Relaxed structures from a DFT study of interstitial O near the interface of amorphous Al2O3 on amorphous InGaZn4O7

They can include metastable forms and reference structures, such as a clean host or a free molecule. Learned potentials proposed many of the starting structures, and made any amorphous part.

A periodic cell (Al52Ga11In11O156Zn44, charge -1, net moment 1 μB), relaxed in HSE06:
274
Lattice="11 0 0 0 11 0 0 0 25.5228" pbc="T T T"
Al 3.62 1.354 0.016
Zn 3.573 4.407 0.015
Zn 0.554 1.344 0.143
O 5.523 3.898 0.157
O 8.548 7.766 0.159
Al 10.692 4.601 0.316
Zn 10.505 7.918 0.324
Zn 2.232 6.991 0.371
Zn 5.093 8.641 0.356
Ga 6.651 0.506 0.484
In 7.574 5.836 0.648
O 7 9.738 0.564
O 3.206 8.855 0.762
Zn 8.626 2.305 1.396
O 3.004 5.617 1.415
O 6.017 7.206 1.416
O 3.962 1.863 1.679
O 10.442 1.559 1.806
O 7.778 3.991 2.049
O 6.878 1.368 2.094
O 10.872 4.487 2.103
O 0.89 7.604 2.087
In 7.755 8.464 2.091
In 5.726 3.2 2.247
Zn 4.466 6.527 2.369
Zn 1.37 5.706 2.562
O 8.673 6.604 2.553
Zn 2.372 8.908 2.6
Zn 10.729 10.905 2.785
O 9.54 9.374 2.936
Ga 3.062 0.965 3.036
O 1.687 10.691 3.034
Zn 0.34 2.801 3.133
O 4.877 4.877 3.299
Zn 10.489 7.694 3.503
In 8.946 4.832 3.626
O 3.802 7.917 3.615
O 6.96 9.583 3.624
O 4.407 0.023 3.838
Zn 6.314 0.646 3.844
O 2.185 2.454 3.781
O 5.561 2.547 4.349
O 1.965 5.462 4.439
Zn 5.301 8.931 4.436
In 3.445 3.86 4.623
Ga 8.643 10.006 4.58
O 10.217 3.4 4.669
O 10.274 0.162 4.777
Zn 5.76 5.709 4.831
O 0.916 8.374 4.853
O 9.967 6.301 5.019
Zn 2.606 7.32 5.066
Zn 1.004 10.315 5.208
O 7.585 5.015 5.272
O 7.673 0.416 5.354
O 6.343 7.361 5.557
Zn 4.26 0.458 5.726
In 0.391 4.827 5.729
O 8.921 8.62 5.76
Zn 9.422 1.531 5.943
Ga 8.121 6.858 5.902
O 4.642 4.631 6.08
O 2.408 0.219 6.205
In 6.452 3.211 6.178
O 5.099 9.735 6.191
In 10.735 7.925 6.582
O 1.8 3.579 6.675
O 3.24 7.731 6.841
Zn 6.637 10.798 6.915
O 5.374 1.451 7.013
Zn 1.521 1.654 7.041
O 8.196 2.457 7.142
Zn 5.324 8.134 7.238
O 0.558 6.155 7.413
O 0.721 9.476 7.462
Zn 2.752 9.582 7.457
O 10.703 1.463 7.605
O 8.731 6.91 7.722
Zn 4.688 5.11 7.971
O 6.264 4.044 8.18
Zn 2.328 6.779 8.229
Ga 1.972 3.831 8.531
O 5.598 6.753 8.536
O 6.772 9.641 8.456
Zn 4.247 1.173 8.58
Zn 9.718 2.857 8.565
Zn 0.038 10.82 8.662
Zn 7.013 2.378 8.81
Zn 7.315 5.629 8.841
O 2.565 2.116 8.89
O 3.835 10.293 8.918
Zn 10.254 5.717 8.962
O 3.117 5.121 9.107
In 8.342 8.512 9.154
O 0.399 4.007 9.427
O 8.794 4.468 9.354
O 9.508 10.129 9.711
O 2.341 7.741 9.841
O 5.696 1.412 9.927
O 8.572 2.044 10.083
Zn 5.711 10.239 10.107
O 10.442 7.132 10.258
O 1.175 10.953 10.263
O 7.54 7.086 10.414
Zn 5.531 7.265 10.403
In 2.846 9.6 10.694
Ga 8.577 0.377 10.842
In 2.152 1.683 10.974
Ga 8.434 3.683 11.13
Ga 1.084 7.256 11.062
O 4.763 8.833 11.236
O 6.61 3.909 11.34
Zn 3.45 5.115 11.263
Ga 5.41 2.489 11.383
Zn 0.408 4.394 11.412
Zn 10.789 9.96 11.444
O 7.19 10.381 11.381
O 3.706 3.191 11.486
Zn 8.983 6.939 11.742
O 3.51 0.317 11.782
O 9.607 4.937 11.873
O 4.946 6.139 11.954
O 1.207 8.792 12.049
O 0.74 2.637 12.142
O 1.696 5.772 12.05
O 9.804 0.432 12.188
O 9.43 8.646 12.643
Zn 6.477 5.294 12.784
O 8.439 2.613 12.865
Zn 4.743 7.849 12.987
Zn 7.775 9.588 13.048
O 5.64 1.639 13.108
Ga 10.186 1.993 13.14
Al 4.14 0.553 13.383
O 8.002 6.234 13.6
Zn 0.021 8.536 13.747
Zn 9.713 5.338 13.867
O 3.023 7.542 13.908
Ga 7.111 2.409 14.111
Zn 1.562 2.688 14.141
Zn 4.298 3.281 14.088
Al 2.008 6.108 14.148
O 6.339 8.325 14.111
O 3.19 1.684 14.225
O 10.529 3.684 14.317
O 6.176 4.059 14.342
O 2.7 4.456 14.276
O 4.264 10.016 14.293
O 0.254 6.66 14.352
O 0.168 1.274 14.467
O 7.214 10.644 14.615
O 1.291 9.715 14.718
Al 2.881 8.981 14.904
Al 7.582 7.321 14.958
Al 5.794 9.765 15.266
Al 0.375 10.986 15.559
O 9.068 7.877 15.726
O 7.8 1.885 15.752
Al 8.149 0.175 15.984
Al 10.702 3.661 16.047
O 4.353 5.663 16.024
O 9.724 10.415 15.956
Al 5.909 4.764 16.066
O 1.852 6.045 16.114
O 4.563 3.22 16.157
Al 2.957 4.405 16.18
O 6.847 6.365 16.226
O 1.468 3.255 16.267
Al 0.153 6.68 16.269
O 10.002 5.292 16.395
O 3.313 8.535 16.539
O 5.314 0.153 16.567
O 6.425 8.917 16.703
O 0.558 8.49 16.784
O 0.976 0.521 17.038
O 7.381 4.128 16.995
Al 9.772 8.913 16.954
Al 4.825 1.771 17.123
O 9.851 2.784 17.248
Al 3.493 6.449 17.409
Al 1.61 1.999 17.547
Al 7.946 2.487 17.544
Al 8.535 5.373 17.504
O 7.734 0.082 17.73
Al 6.413 7.467 17.788
Al 2.079 8.764 17.766
O 10.388 7.258 17.944
O 3.284 1.552 17.972
O 3.084 4.701 17.963
Al 6.103 10.268 17.985
O 6.145 2.331 18.21
O 5.015 6.563 18.422
O 7.739 6.575 18.571
O 2.437 7.266 18.577
O 9.549 9.528 18.628
O 1.087 2.944 18.94
O 2.239 10.067 18.878
O 8.77 1.918 19.139
Al 10.187 3.075 19.102
O 9.184 4.59 19.055
O 5.978 8.83 19.062
O 5.099 0.144 19.347
Al 8.986 0.145 19.276
Al 3.338 0.372 19.295
Al 2.511 4.175 19.518
Al 10.165 8.162 19.569
Al 5.738 3.091 19.723
O 3.945 3.093 20.129
O 6.448 4.681 20.052
O 1.155 5.328 20.053
Al 8.184 5.614 20.144
Al 5.207 5.937 20.061
O 0.77 8.399 20.171
O 10.69 0.326 20.272
Al 2.063 6.995 20.306
O 9.327 6.983 20.445
Al 1.123 10.153 20.442
O 3.586 5.581 20.621
Al 5.062 8.65 20.561
O 7.768 10.804 20.558
O 2.43 0.444 20.806
Al 6.132 0.347 20.882
O 10.521 3.082 20.947
O 3.345 8.325 20.968
O 5.921 2.074 21.155
O 5.871 7.16 21.171
Al 0.561 4.417 21.411
Al 10.748 1.481 21.667
O 9.572 9.195 21.666
O 5.308 9.985 21.66
Al 4.288 2.625 21.856
O 2.172 3.794 22.023
O 8.364 5.587 22.004
O 1.856 6.647 22.125
Al 9.068 7.424 22.117
Al 8.45 10.474 22.207
O 0.975 10.088 22.364
O 9.247 1.143 22.521
Al 3.288 5.345 22.489
Al 2.349 0.332 22.58
Al 2.999 8.068 22.735
O 3.966 1.152 22.78
O 4.716 4.081 22.821
O 1.07 1.642 22.936
O 6.84 0.336 22.976
O 10.79 4.846 22.96
O 7.643 7.953 22.989
O 4.235 6.824 23.146
Al 6.001 7.217 23.057
Al 8.949 4.644 23.322
O 10.441 7.498 23.288
Al 10.604 9.322 23.305
O 7.568 3.399 23.393
Al 5.077 10.566 23.377
Al 7.905 1.671 23.525
O 3.274 9.846 23.476
Al 0.831 6.373 23.637
Al 1.646 3.288 23.751
O 8.96 9.974 23.912
Al 6.054 4.226 23.992
O 2.288 5.099 24.074
O 5.764 8.869 24.081
O 6.55 5.886 24.205
O 1.962 7.866 24.21
Al 7.698 8.902 24.529
O 3.01 2.747 24.753
O 0.305 9.548 25.043
Al 2.123 9.574 24.974
O 5.052 0.417 25.073
O 0.394 3.18 25.083
O 9.08 4.768 25.112
O 8.009 1.494 25.255
O 0.359 6.163 25.413
O 2.178 0.326 25.475

A periodic cell (Al104Ga22In22O311Zn88, charge +2), relaxed in HSE06:
547
Lattice="11 11 0 -11 11 0 0 0 25.5228" pbc="T T T"
Al -7.376 12.338 0.045
Al 3.63 12.365 0.01
Zn 3.586 15.403 0.043
Zn 3.564 4.37 0.076
Zn 0.551 1.325 0.181
O -2.437 7.77 0.153
Zn 0.566 12.37 0.164
O -5.481 14.893 0.177
O 5.538 14.916 0.158
O -2.415 18.773 0.176
Al -0.318 4.582 0.329
Zn -5.902 8.639 0.349
Al -0.306 15.62 0.344
Zn 2.263 17.97 0.331
Zn 2.229 6.977 0.387
Zn -0.488 7.923 0.429
Zn 5.098 8.654 0.374
Zn -0.461 18.927 0.429
Ga -4.358 11.499 0.502
Ga 6.65 11.501 0.492
O -3.996 9.732 0.559
O 7.017 9.735 0.564
In -3.427 5.83 0.656
In -3.407 16.84 0.67
O -7.792 8.836 0.754
O 3.207 8.854 0.776
O 2.994 5.61 1.436
O -4.984 7.205 1.401
O 6.019 7.214 1.412
Zn -2.373 13.301 1.402
Zn 8.623 13.293 1.4
O 3.003 16.623 1.423
O -7.038 12.867 1.697
O 3.97 12.872 1.672
O -0.566 1.548 1.821
O -0.559 12.568 1.809
O -3.217 3.976 2.054
O -0.131 4.471 2.114
O 0.881 7.604 2.094
In -3.251 8.453 2.095
In 7.753 8.457 2.107
O -4.121 12.36 2.106
O 6.878 12.359 2.097
O -3.215 14.983 2.051
O -0.132 15.506 2.126
O 0.871 18.616 2.09
In -5.257 14.197 2.259
In 5.736 14.199 2.25
Zn -6.528 6.532 2.369
Zn 4.474 6.526 2.366
O -2.341 6.588 2.538
Zn 1.359 5.696 2.577
Zn -8.625 8.902 2.594
Zn 2.382 8.902 2.613
Zn 1.375 16.719 2.567
O -2.346 17.589 2.554
Zn -0.301 10.905 2.757
Zn 10.713 10.895 2.795
O -1.456 9.355 2.928
O -9.316 10.684 3.045
O 1.679 10.692 3.022
Ga -7.939 11.961 3.047
Ga 3.065 11.973 3.022
O -1.463 20.355 2.956
Zn 0.338 13.806 3.144
Zn 0.336 2.788 3.151
O -6.107 15.879 3.293
O 4.888 15.879 3.291
Zn -0.503 7.697 3.534
Zn -0.505 18.69 3.529
In -2.055 4.824 3.626
O -7.199 7.917 3.611
O 3.801 7.906 3.617
O -4.035 9.581 3.625
O 6.957 9.571 3.636
In -2.052 15.822 3.632
O 2.181 2.443 3.803
O -6.594 11.013 3.842
O 4.393 11.016 3.832
Zn 6.305 11.631 3.84
O 2.183 13.449 3.78
Zn -4.686 11.641 3.853
O 5.536 13.539 4.345
O 1.967 5.447 4.446
Zn -5.707 8.945 4.43
Zn 5.296 8.921 4.44
O -5.455 13.543 4.355
O 1.966 16.46 4.442
In 3.469 3.854 4.596
Ga -2.353 10.001 4.58
Ga 8.642 9.991 4.6
In 3.453 14.86 4.601
O -0.791 3.384 4.687
O -0.783 14.399 4.679
Zn -5.237 5.719 4.822
O 10.279 11.148 4.785
O -0.726 11.155 4.764
Zn -5.232 16.713 4.828
O 0.938 8.387 4.866
O 0.932 19.38 4.855
O -1.023 6.299 5.008
O -1.037 17.313 5.023
Zn 2.617 7.297 5.071
Zn 1.052 10.344 5.077
Zn 2.617 18.311 5.068
Zn -9.958 10.326 5.154
O -3.414 5.014 5.272
O 7.665 11.41 5.342
O -3.414 16.005 5.275
O -3.326 11.409 5.359
O -4.648 7.368 5.546
O 6.351 7.36 5.567
In 0.391 4.821 5.729
Zn -6.744 11.464 5.725
Zn 4.237 11.457 5.718
In 0.392 15.826 5.73
O -2.062 8.616 5.76
O -2.081 19.626 5.812
Ga -2.873 6.859 5.893
Zn -1.585 12.515 5.945
Zn 9.407 12.541 5.899
Ga -2.871 17.846 5.903
O -6.359 15.632 6.07
O 4.636 15.637 6.067
O -5.922 9.732 6.198
O 5.066 9.729 6.19
O -8.598 11.223 6.217
O 2.379 11.192 6.203
In -4.547 14.212 6.178
In 6.431 14.22 6.158
In -0.247 7.941 6.585
In -0.242 18.936 6.576
O 1.775 3.576 6.716
O 1.773 14.562 6.69
O 3.252 7.694 6.845
O 3.238 18.72 6.845
Zn -4.371 10.786 6.906
Zn 6.614 10.793 6.887
Zn 1.492 1.663 7.004
O -5.628 12.45 7.015
O 5.353 12.448 7.018
Zn 1.49 12.638 7.026
O 8.16 13.425 7.12
O -2.806 13.454 7.148
Zn -5.691 8.106 7.206
Zn 5.313 8.119 7.231
O 0.553 6.141 7.422
Zn 2.752 9.56 7.429
O 0.554 17.155 7.416
Zn -8.233 9.578 7.455
O 0.751 20.436 7.517
O -0.312 1.46 7.597
O 0.76 9.363 7.615
O -0.315 12.421 7.62
O -2.283 6.894 7.719
O -2.294 17.861 7.731
Zn 4.688 5.123 7.943
Zn 4.667 16.097 7.96
Zn 2.305 6.789 8.232
O -4.751 15.031 8.188
O 6.245 15.028 8.179
Zn 2.319 17.782 8.236
O -4.229 9.641 8.45
O 6.74 9.651 8.44
Zn -1.345 2.824 8.503
O -5.422 6.743 8.521
Ga 1.949 14.81 8.539
Ga 1.949 3.831 8.556
O 5.601 6.75 8.551
Zn 4.202 12.149 8.564
Zn -6.778 12.187 8.556
Zn -1.288 13.835 8.565
Zn 0.019 21.81 8.628
Zn 0.041 10.788 8.671
Zn 6.938 13.313 8.745
Zn -3.702 5.628 8.784
Zn -3.996 13.356 8.795
Zn -3.689 16.601 8.829
Zn -0.74 5.692 8.942
O -7.18 10.314 8.938
O 3.814 10.267 8.916
O 2.531 13.089 8.898
Zn -0.748 16.704 8.944
O -8.428 13.139 8.963
O 3.132 5.104 9.115
In -2.68 8.487 9.14
In 8.286 8.482 9.083
O 3.1 16.102 9.106
O -2.21 4.442 9.277
O -2.204 15.452 9.369
O 0.415 4.005 9.512
O 0.389 15 9.458
O -1.489 10.078 9.727
O 9.476 10.081 9.671
O 2.38 7.669 9.892
O -5.339 12.414 9.915
O 5.666 12.371 9.916
O 2.401 18.718 9.871
Zn -5.301 10.236 10.067
Zn 5.667 10.219 10.084
O -2.432 13.022 10.091
O 8.524 13.007 10.064
O -0.574 7.059 10.294
O 1.15 10.93 10.303
O -9.871 10.951 10.252
O -0.516 18.099 10.265
O -3.484 7.05 10.395
Zn -5.496 7.276 10.378
Zn 5.542 7.264 10.415
O -3.457 18.084 10.422
In -8.166 9.619 10.696
In 2.821 9.579 10.675
Ga -2.422 11.341 10.814
Ga 8.51 11.314 10.766
Ga -2.608 3.669 10.999
In -8.917 12.678 10.975
In 2.13 12.67 10.98
Zn 3.512 5.14 11.121
Ga 1.06 7.244 11.052
Ga -2.569 14.672 11.118
Ga 1.121 18.237 11.057
O 4.74 8.819 11.237
O -6.245 8.858 11.233
Zn 3.445 16.086 11.2
O 6.599 14.853 11.345
O 7.144 10.339 11.374
O -3.841 10.401 11.357
Ga 5.381 13.45 11.363
Ga -5.582 13.46 11.376
O -4.39 14.884 11.355
Zn 0.36 15.408 11.433
Zn -0.255 20.906 11.354
Zn 0.386 4.373 11.466
Zn -0.218 9.911 11.453
O 3.688 14.164 11.466
Zn -2.06 6.88 11.737
O -7.257 14.235 11.662
Zn -1.98 17.952 11.689
O -1.451 4.862 11.829
O 3.488 11.288 11.782
O -6.095 6.141 11.926
O -7.64 11.33 11.891
O -1.45 15.967 11.904
O 4.943 6.13 11.992
O 1.182 19.797 12.026
O 1.73 5.757 12.059
O 1.179 8.742 12.087
O 9.729 11.361 12.13
O 0.687 13.629 12.138
O 1.704 16.757 12.074
O 0.717 2.608 12.243
O -1.238 11.347 12.217
O -1.674 8.577 12.646
O -1.607 19.592 12.7
Zn -4.634 5.236 12.761
Zn -4.496 16.279 12.78
O -2.524 13.61 12.878
O -2.512 2.688 13.009
Zn -6.271 7.866 12.956
Zn 4.756 7.883 12.979
Zn -3.282 9.605 13.012
Zn 7.735 9.556 13.046
Ga -0.858 1.847 13.093
O -5.389 12.547 13.064
O 5.616 12.622 13.109
Ga -0.819 12.917 13.092
Al 4.106 11.56 13.376
Al -6.931 11.594 13.451
O -3.084 6.165 13.591
Zn 0.058 19.542 13.677
Zn -1.779 4.802 13.767
Zn -0.166 8.466 13.783
Zn -6.794 14.416 13.777
O -3.095 17.19 13.79
Al 2.069 6.161 13.854
O 3.058 7.619 13.939
Zn -1.376 16.34 13.879
O 3.025 18.57 13.88
Ga -3.901 13.246 14.037
Al 2.064 17.078 14.034
O -4.674 8.382 14.082
O 6.301 8.355 14.136
Zn 1.537 13.765 14.125
Zn 4.319 14.231 14.087
Zn 1.471 2.557 14.224
O 3.127 12.68 14.191
Ga 7.091 13.297 14.159
O 2.776 15.444 14.235
O -7.773 12.809 14.345
O -4.843 14.913 14.27
O 6.225 15.009 14.349
O 0.288 17.691 14.324
O -0.397 3.788 14.438
O 2.809 4.631 14.395
O 0.48 6.727 14.438
O -6.81 10.055 14.366
O 4.178 10.053 14.352
O -0.362 14.867 14.402
O 0.047 1.182 14.494
O 0.09 12.391 14.533
O -3.819 10.745 14.579
O 7.149 10.703 14.57
Al 2.669 9.123 14.749
O 1.042 9.736 14.674
O 1.216 20.64 14.834
Al -3.464 7.321 14.913
Al -8.158 8.954 14.949
Al -3.665 18.244 15.12
Al -5.226 9.827 15.223
Al 5.759 9.776 15.28
Al -10.781 10.883 15.599
Al 0.279 11.062 15.573
O -2.045 7.932 15.733
O 7.819 12.834 15.821
O -3.218 12.947 15.759
O 9.576 10.178 15.925
O -1.353 10.473 15.995
Al 8.04 11.093 16.032
Al -2.93 11.237 16.007
Al -4.849 15.513 15.98
Al 5.964 15.782 16.044
O 4.415 16.651 16.023
O 1.996 17.032 16.021
Al -0.289 3.805 16.147
O 6.216 6.258 16.094
O 4.613 14.192 16.14
Al -0.159 14.741 16.114
Al 0.375 17.652 16.131
Al 2.824 4.347 16.22
O -4.193 6.423 16.212
Al 0.44 6.671 16.204
O -6.414 14.547 16.236
Al 3.048 15.39 16.164
O -2.199 18.402 16.206
O 1.434 3.214 16.279
O 2.121 6.067 16.345
O 1.572 14.232 16.27
O -5.676 11.307 16.533
O -7.852 8.463 16.592
O 2.593 9.041 16.571
O 5.407 11.162 16.582
O -0.782 5.468 16.674
O 4.342 7.647 16.699
O 6.597 8.91 16.665
O -4.682 8.995 16.687
O -0.643 16.373 16.717
O -3.304 15.284 16.809
O -3.516 4.186 16.94
Al -1.36 8.966 16.933
O 3.915 8.947 17.017
Al -1.416 19.773 17.029
O 0.224 8.167 17.147
O -10.241 11.494 17.079
O 0.915 11.506 17.071
Al 4.877 12.775 17.145
Al -6.178 12.923 17.098
O 0.283 19.172 17.06
O -1.059 13.815 17.247
O -1.149 2.895 17.295
Al 3.501 17.485 17.372
Al 1.52 1.923 17.549
Al 1.642 12.966 17.541
Al 7.97 13.537 17.543
Al -2.921 13.637 17.482
Al -2.264 16.568 17.513
Al -2.393 5.401 17.571
Al 3.402 6.374 17.726
Al 6.144 7.365 17.733
O -3.321 11.126 17.745
Al -4.591 7.514 17.762
O 7.736 11.033 17.798
Al 1.893 19.669 17.844
O -7.755 12.581 17.886
O 3.129 15.715 17.946
O 3.085 4.617 17.997
Al 6.103 10.22 18.017
Al -4.953 10.333 17.959
O 3.32 12.536 17.956
O -4.81 13.558 18.108
Al 1.561 8.762 18.227
O 6.188 13.398 18.214
O -5.988 6.63 18.423
O -3.214 6.645 18.539
O -3.377 17.558 18.493
O 4.984 6.258 18.577
O -1.622 9.507 18.622
O 2.398 18.191 18.596
O 2.401 7.314 18.741
O -1.538 20.423 18.678
O -8.772 10.076 18.82
O 1.127 13.935 18.93
O 1.081 2.886 18.953
O 5.766 8.739 18.99
O 2.262 10.162 18.972
O -1.819 4.618 19.131
O -5.038 8.901 19.057
O 8.781 12.916 19.13
O -2.242 13.005 19.098
Al -0.764 14.125 19.101
O -1.772 15.658 19.056
Al -0.831 3.09 19.153
Al -2.104 11.233 19.218
Al -7.665 11.39 19.232
Al 8.943 11.145 19.255
O -5.899 11.259 19.297
Al 3.383 11.441 19.347
O 5.146 11.167 19.355
Al 2.488 4.029 19.543
Al 2.525 15.172 19.478
Al -5.196 14.107 19.725
Al 5.75 14.117 19.747
O 0.644 8.641 19.909
O -4.546 4.724 20.035
Al -5.81 5.959 20.045
Al -1.085 8.611 20.022
O 1.206 5.255 20.076
O -7.019 14.087 20.13
O 3.95 14.091 20.115
O 1.157 16.293 20.058
Al -2.83 16.634 20.11
O 0.737 19.428 20.108
Al -0.991 19.537 20.076
Al -2.829 5.683 20.153
Al 5.252 5.865 20.239
O -4.476 15.656 20.186
O 10.678 11.264 20.26
O -0.364 11.363 20.265
Al 2.05 17.951 20.313
Al 2.199 6.83 20.432
O -1.665 7.064 20.445
Al -9.806 10.16 20.412
O -1.767 18.068 20.414
Al -5.957 8.652 20.546
Al 1.142 10.314 20.456
Al 4.998 8.638 20.583
O -3.237 10.848 20.557
O 7.76 10.777 20.567
O 3.585 16.585 20.625
O 3.603 5.573 20.748
O -8.547 11.452 20.77
O -7.685 8.34 20.949
Al -4.889 11.354 20.863
Al 6.133 11.363 20.919
O 2.438 11.57 20.86
O -0.466 14.09 20.941
O -0.457 3.051 20.969
O 3.292 8.293 21.031
O -5.046 13.079 21.149
O -5.126 7.178 21.156
O 5.859 7.189 21.236
O 5.909 13.091 21.176
Al 0.603 15.39 21.431
Al 0.57 4.391 21.459
O -1.469 9.239 21.64
O -5.714 10.001 21.631
Al -0.248 1.434 21.674
O 5.266 9.995 21.652
Al -0.277 12.505 21.69
O -1.449 20.204 21.661
Al -6.671 13.622 21.868
Al 4.24 13.642 21.869
O -2.613 5.593 22.005
O -2.566 16.559 22.007
O 2.176 3.768 22.06
O 2.213 14.769 22.051
O 1.843 17.642 22.118
O 1.805 6.634 22.17
Al -1.955 7.338 22.175
Al -2.586 10.528 22.227
Al 8.422 10.489 22.235
Al -1.98 18.303 22.173
O -10.028 10.075 22.334
O 0.938 10.12 22.346
O 9.235 12.138 22.514
O -1.779 12.174 22.534
Al 3.303 16.349 22.499
Al 3.29 5.311 22.594
Al -8.634 11.325 22.564
Al 2.334 11.371 22.636
Al -8.016 8.078 22.722
Al 2.979 8.068 22.8
O -7.018 12.146 22.758
O 3.968 12.162 22.825
O -6.27 15.076 22.844
O 4.72 15.098 22.817
O 1.078 1.609 22.933
O -0.235 4.857 22.971
O 7.644 7.946 23.021
O -3.357 7.969 22.983
O -4.167 11.335 22.982
O 6.834 11.332 22.959
O 1.034 12.661 22.974
O -0.174 15.809 22.982
O -6.771 6.847 23.131
Al -5.008 7.234 23.056
Al 5.978 7.242 23.12
O 4.208 6.82 23.211
O -0.553 18.491 23.24
Al -2.066 4.624 23.337
O -0.558 7.532 23.266
Al -2.021 15.601 23.341
Al -0.369 20.307 23.349
Al -0.384 9.344 23.375
Al -5.925 10.566 23.375
Al 5.055 10.566 23.388
O -3.438 14.409 23.409
O 7.559 14.402 23.377
O 3.242 9.847 23.492
O -7.734 9.857 23.467
Al -3.121 12.686 23.549
Al 7.893 12.68 23.525
Al 0.833 17.372 23.643
Al 0.794 6.368 23.677
Al 1.652 3.247 23.783
Al 1.639 14.318 23.785
O -2.033 9.976 23.89
O 8.979 9.961 23.895
Al -4.941 15.235 24.029
Al 6.05 15.238 23.99
O 2.265 5.078 24.119
O -5.238 8.88 24.067
O 5.752 8.882 24.085
O 2.301 16.125 24.084
O -4.437 5.896 24.182
O 1.926 7.869 24.242
O -4.451 16.896 24.226
O 1.948 18.88 24.191
Al -3.294 8.905 24.538
Al 7.726 8.899 24.559
O -7.973 13.726 24.761
O 3.014 13.764 24.761
Al -8.87 9.575 24.985
Al 2.12 9.582 25.017
O 0.387 3.158 25.089
O -1.93 4.747 25.119
O 0.301 9.558 25.081
O -5.951 11.409 25.076
O 5.053 11.405 25.083
O 0.409 14.205 25.124
O -1.911 15.767 25.12
O 0.311 20.546 25.056
O 8.002 12.488 25.247
O -3.003 12.487 25.266
O 0.327 6.16 25.432
O 0.36 17.178 25.413
O -8.82 11.316 25.507
O 2.181 11.341 25.467
